Simulation summary

ωB97M-V//ωB97X-D3(BJ) gives the gas-phase dissociative electron attachment e⁻ + Ta(NtBu)Br → TaBr + NtBu⁻ (remark: not checked against measurements; includes a large, rough spin-orbit shift; a ground state's spin is unsure; spin-contaminated) a thermochemical onset at 0 K of 5.54 eV.